trigonal ordered Sn₀.₇₅Si₀.₇₅Ge₀.₅C (P3m1, no. 156), -3% uniaxial deformation along [11̄00] by rev-vdW-DF2 -> near-Fermi-level density of states (DOS, window half-width ≈ 0.4 eV) 0.143 states/eV per atom, elastic strain energy 7.461 meV/atom, tension-positive uniaxial stress -4.335 GPa
tetragonal NaAgO (I4/mmm, no. 139), under uniaxial strain of +2% in the [001] direction, other dimensions fixed by HSE06@PBE -> calculated smallest direct gap 2.492 eV